DFT results

Within DFT-HSE06, Cs3TaTe4 [I-43m, no. 217] is found to have a theoretical least direct gap of 2.25 eV.